1. GeBi2Te4 [R-3m], K substituting for Bi (KBi), 1/8 substitution: DFT-LDA (remark: doubtful: it includes the strain energy of another functional's geometry) substitution energy -0.15 eV